Simulation summary

Formula; Space group; Case; Method; Result
CaAsTe3; R-3, No. 148; -; PBE+D3(BJ); "elastic constant C13 9.02 GPa; elastic constant C33 11.75 GPa; elastic constant C44 14.37 GPa; Poisson's ratio (Hill average) 0.208"
titanium indium nitride (TiInN2); P4/mmm, No. 123; with the lattice vectors of HfTiN2; LDA; "elastic constant C13 211.1 GPa; elastic constant C33 531.5 GPa; elastic constant C44 110.0 GPa; Poisson's ratio (Hill average) 0.306; longitudinal speed of sound in a polycrystal 7.933 km/s; transverse speed of sound in a polycrystal 4.195 km/s"
Zn3SeTe2; I-4m2, No. 119; -; LDA; "elastic constant C13 49.36 GPa; elastic constant C33 76.54 GPa; elastic constant C44 31.59 GPa; Poisson's ratio (Hill average) 0.325; longitudinal speed of sound in a polycrystal 4.006 km/s; transverse speed of sound in a polycrystal 2.041 km/s"
magnesium phosphide (Mg3P2); P-3m1, No. 164; -; PBEsol; "elastic constant C13 33.22 GPa; elastic constant C33 104.0 GPa; elastic constant C44 33.14 GPa; Poisson's ratio (Hill average) 0.297; longitudinal speed of sound in a polycrystal 6.696 km/s; transverse speed of sound in a polycrystal 3.596 km/s"
copper scandium gallium oxide (Cu2ScGaO4); P-3m1, No. 164; -; AM05+U; "elastic constant C13 99.30 GPa; elastic constant C33 422.0 GPa; elastic constant C44 20.18 GPa; Poisson's ratio (Hill average) 0.354; longitudinal speed of sound in a polycrystal 6.264 km/s; transverse speed of sound in a polycrystal 2.978 km/s"
AuInO2; R-3m; on the lattice of AgInO2; PBEsol; "elastic constant C13 107.5 GPa; elastic constant C33 334.6 GPa; elastic constant C44 19.56 GPa; Poisson's ratio (Hill average) 0.374; longitudinal speed of sound in a polycrystal 4.319 km/s; transverse speed of sound in a polycrystal 1.937 km/s"
AlB3N2P2; P-6m2, No. 187; -; LDA; "elastic constant C13 -4.69 GPa; elastic constant C33 28.96 GPa; elastic constant C44 10.40 GPa; Poisson's ratio (Hill average) 0.287"
Zr3Si3N8; R-3m; -; PBEsol; "elastic constant C13 148.0 GPa; elastic constant C33 450.4 GPa; elastic constant C44 72.15 GPa; Poisson's ratio (Hill average) 0.340; longitudinal speed of sound in a polycrystal 8.150 km/s; transverse speed of sound in a polycrystal 4.013 km/s"
silver yttrium selenide (AgYSe2); P3m1, No. 156; -; PBE; "elastic constant C13 31.07 GPa; elastic constant C33 63.68 GPa; elastic constant C44 15.16 GPa"
In2SeS; P-6m2; -; PBE+D3; "elastic constant C13 14.25 GPa; elastic constant C33 41.92 GPa; elastic constant C44 9.09 GPa; Poisson's ratio (Hill average) 0.284"
ordered Mg0.5Hg0.5S; P4/mmm, No. 123; -; r2SCAN; "elastic constant C13 63.46 GPa; elastic constant C33 105.7 GPa; elastic constant C44 34.70 GPa"
molybdenum arsenide (MoAs); I4_1md, No. 109; -; PBEsol; "elastic constant C13 152.1 GPa; elastic constant C33 260.0 GPa; elastic constant C44 83.53 GPa"
ordered CdSe0.25Te0.75; P-4m2, No. 115; -; r2SCAN; "elastic constant C13 36.94 GPa; elastic constant C33 52.52 GPa; elastic constant C44 20.12 GPa; Poisson's ratio (Hill average) 0.349; longitudinal speed of sound in a polycrystal 3.320 km/s; transverse speed of sound in a polycrystal 1.598 km/s"
Hf2CN; P4/mmm, No. 123; -; PBE; "elastic constant C13 104.6 GPa; elastic constant C33 543.1 GPa; elastic constant C44 176.9 GPa"
potassium thallium bromide (KTlBr2); P-3m1, No. 164; -; PBE; "elastic constant C13 10.67 GPa; elastic constant C33 27.83 GPa; elastic constant C44 8.96 GPa"
PbSi5C6; P3m1, No. 156; -; GFN1-xTB (tight binding); "elastic constant C13 77.60 GPa; elastic constant C33 405.2 GPa; elastic constant C44 94.51 GPa; Poisson's ratio (Hill average) 0.238; longitudinal speed of sound in a polycrystal 8.427 km/s; transverse speed of sound in a polycrystal 4.940 km/s"